First-principles data

compound  space group  functional  E_form [eV/atom]
Ba2NiFe10Sn2O22  P-3m1  r²SCAN+U  -1.9